First-principles data

SevenNet-l3i5 (machine-learned potential) gives Ti2CuAl (Pmmm) (+3% shear strain between [001] and [100]) an E_strained − E_unstrained of 1.180 meV/atom and a shear stress σ_s of 0.832 GPa. PBE+D3(BJ) gives Cs3SbAsI9 (P3m1) a formation energy per atom of -1.36 eV per atom. PET-MAD-S 1.6 (machine-learned potential) predicts that Zn6Bi3As (R-3m, no. 166) has a lowest zone-center optical phonon frequency (negative if imaginary) of -41.25 cm⁻¹. CHGNet 0.3.0 (machine-learned potential) gives alpha-cristobalite SiO2 (P41212) a total-energy difference E − E_Cc of 1.17 meV/atom. r2SCAN+D3(BJ)-ATM gives LiHgB2C2 (P-3m1, no. 164) (at 6 GPa) a cell volume per atom of 9.8 Å3/atom. rigid-ion Morse (force field) predicts that SnGeSi2O8 (Pmmm) has a bulk modulus B_0 of 274 GPa. PBE+D3 predicts that InGaSbAs (P3m1, no. 156) has a density of states N(E) averaged over approximately E_F ± 0.2 eV of 0.118 states/eV per atom. PBEsol gives Pd2Ni2GeSi3 (Pm) (-1.5% biaxial strain in the (001) plane) a density of states N(E) averaged over approximately E_F ± 0.2 eV of 0.302 states/eV per atom, an E_strained − E_unstrained of 4.163 meV/atom and an average in-plane stress (tensile positive) of -3.359 GPa. revPBE predicts that Si4C3Ge (P-4m2, no. 115) (remark: doubtful: it includes the strain energy of another functional's geometry) has a formation energy per atom of 0.10 eV per atom. MACE-MPA-0 (machine-learned potential) gives Fe3Co2Ni (P4/mmm, no. 123) a lowest zone-center optical phonon frequency (negative if imaginary) of 134.5 cm⁻¹. PBE gives Na2TaNbO6 (R3, no. 146) (+0.5% uniaxial strain along [0001]) a calculated smallest direct gap of 2.739 eV. LDA gives Zr3C2 (P63/mmc, no. 194) (at 4 GPa) a density of states N(E) averaged over approximately E_F ± 0.2 eV of 0.212 states/eV per atom. PBEsol+U gives NaMn2InTe4 (I-42m, no. 121) a magnetic moment per atom of 0.00 μB/atom. PBE gives B19 WIr (Pmma, no. 51) a formation energy per atom of -0.31 eV per atom. LDA predicts that ZrMoC2 (P4/mmm, no. 123) (+2.25% uniaxial strain along [001], other dimensions held) has a density of states N(E) averaged over approximately E_F ± 0.2 eV of 0.435 states/eV per atom and a Fermi velocity averaged over the Fermi surface of 6.116 10⁵ m/s. rev-vdW-DF2 gives a nanosheet of MoSe2 a mean in-plane stiffness (2D Young's modulus) of 105.5 N/m. PET-OMat-S (machine-learned potential) predicts that MnPt3 (Pm-3m) (on the lattice of MnNi3) has a polycrystalline P-wave velocity of 7.263 km s⁻¹, a polycrystalline transverse sound velocity of 3.474 km s⁻¹ and a Debye temperature derived from elastic moduli of 519.1 K. PBE predicts that NbAsO5 (P4/nmm, no. 129) (-2% uniaxial strain along [110]) has a cell volume per atom of 13.5 Å3/atom. PBE gives Ga3PAsSb (P3m1, no. 156) (on the lattice of In3PAsSb) a bulk modulus B_0 of 16 GPa. PBE gives TiAs (P63/mmc, no. 194) (-0.5% uniaxial strain along [1-100]) a lattice parameter a of 3.641 angstrom, a c-axis length of 12.12 angstrom, a ρ of 5.843 g/cc, an average nearest-neighbor distance ⟨d_NN⟩ of 2.566 angstrom, a shortest Ti–neighbor distance in the first coordination shell of 2.538 angstrom and a longest Ti–X distance (X = first-shell neighbor) of 2.650 angstrom. Measurements on unstrained TiAs (B_i, P63/mmc) find a = 3.64, c = 12.05 Å. r2SCAN+rVV10 gives ZrMoN2 (P-3m1) (+3% biaxial strain in the (11-20) plane) (remark: doubtful) a Fermi velocity averaged over the Fermi surface of 3.167 10⁵ m/s. r2SCAN+rVV10 gives SnZrGe2Se8 (Pmm2) a calculated E_gap of 0.00 eV. MACE-MPA-0 (machine-learned potential) predicts that MgSeO4 (Cmcm, no. 63) has a modulus of rigidity (Hill average) of 41.13 GPa, a polycrystalline Young's modulus (Hill) of 101.0 GPa, a Voigt-Reuss-Hill Poisson ratio ν_VRH of 0.228, a polycrystalline P-wave velocity of 5.684 km s⁻¹, a polycrystalline transverse sound velocity of 3.375 km s⁻¹ and a Debye temperature derived from elastic moduli of 475.4 K. EAM (force field) predicts that Co3Pt2Ni3 (P4mm, no. 99) has an elastic constant C44 of 93.92 GPa.